Q: What does HSE12 give for In substituting for Mn ($\mathrm{In_{Mn}}$) in a sheet of HMnCl$_{3}$ (1 out of 6) (remark: not the ground state; doubtful)?
A: The electron affinity χ is 4.55 eV.

Task: estimate the BLYP result for VMoSn$_{3}$Te$_{10}$ (Cm, No. 8).
Answer: D(E) averaged from about 0.4 eV below to about 0.4 eV above E$_{F}$ 0.625 states/eV per atom, spin polarization near the Fermi level 11.18 % and max. atomic spin moment m$_{s}$ 1.252 μ_B

Task: estimate the rVV10 result for Si substituting for Sb ($\mathrm{Si_{Sb}}$) (next to 6 Te) in ordered Sb$_{2}$S$_{1.5}$Se$_{0.5}$Te (Cm, No. 8) (1 out of 12).
Answer: theoretical E$_{LUMO}$ − E$_{HOMO}$ 0.000 eV

Q: What does r²SCAN+D3(BJ) give for Li substituting for Zn ($\mathrm{Li_{Zn}}$) (site 3 of 4) in BeZn$_{4}$Te$_{5}$ (R3m, No. 160) (1 out of 16)?
A: The energy of substitution is -0.03 eV.

Q: What does SevenNet-l3i5 (machine-learned potential) give for Pb substituting for Bi ($\mathrm{Pb_{Bi}}$) in LaBiAl$_{2}$O$_{6}$ (R3, No. 146) (1 out of 4)?
A: The energy of substitution is 0.97 eV.

Task: estimate the AM05 result for a neutral N interstitial ($\mathrm{N_{i}}$) in Nb$_{5}$B$_{2}$As (Fmmm, No. 69) (periodic cell with 32 atoms).
Answer: D(E) averaged from about 0.4 eV below to about 0.4 eV above E$_{F}$ 0.342 states/eV per atom

Task: estimate the DFT (PBEsol) result for NiSeO$_{3}$ (Pnma, No. 62) (remark: not the ground state).
Answer: volume per atom 10.6 Å³/atom

Q: What does DFT (PBEsol) give for the (001) facet of V$_{2}$Mo$_{2}$C$_{3}$ (C2/m, No. 12) (film thickness 5.1 Å)?
A: The work function Φ is 3.84 eV.

Task: estimate the DFT (PBEsol) result for Li substituting for Co ($\mathrm{Li_{Co}}$) in full-Heusler MnCo$_{2}$Si (1 out of 16).
Answer: D(E) averaged from about 0.4 eV below to about 0.4 eV above E$_{F}$ 0.374 states/eV per atom, spin polarization near the Fermi level 70.05 %, total spin magnetic moment of the cell 38 μ_B and max. atomic spin moment m$_{s}$ 2.942 μ_B

Q: What does DFT (r2SCAN) give for Ni$_{3}$AuIn$_{2}$ (P$\bar{6}$m2, No. 187)?
A: The a-axis lattice constant is 5.146 Å and the unit-cell parameter c is 4.328 Å.

Task: estimate the DFT (r2SCAN) result for Zr$_{4}$VC$_{2}$N$_{3}$ (Imm2, No. 44).
Answer: D(E) averaged from about 0.4 eV below to about 0.4 eV above E$_{F}$ 0.393 states/eV per atom

Q: What does DFT (PBEsol) give for Zr substituting for Yb (site 1 of 3) in Yb7Au3 (P63mc) (1 in 28)?
A: The energy of substitution is 1.01 eV.